A B substitutional on Al neighboring a Hf substitutional on Al in 2H-aluminum nitride (charge-state-specific ground-state geometry) was studied in DD-r²SCAN (remark: not checked against measurements), where its lowest diagonal component of the elastic dipole tensor in its principal axes, for charge state +1 and a Fermi level at the valence band edge (positive if it swells the crystal) equals -5.7 eV, its median eigenvalue of P_ij for q = +1 and E_F = E_v (positive = lattice expansion) equals -3.8 eV and its largest eigenvalue of the defect force-dipole tensor at charge +1, with the Fermi level at the valence band edge (positive when the defect expands the lattice) equals -0.6 eV. Within DD-r²SCAN, a Be substitutional on Ga neighboring an O substitutional on N in wurtzite gallium nitride (charge-state-specific ground-state geometry) (remark: not checked against measurements) is found to have a lowest eigenvalue of the elastic dipole tensor in charge state 0 (positive for lattice expansion) of -9.7 eV, a second-largest principal component of the elastic dipole tensor for charge state 0 (positive if the defect expands the lattice) of -9.7 eV and an elastic dipole tensor, max. principal value (q = 0, > 0 for expansion) of -3.4 eV.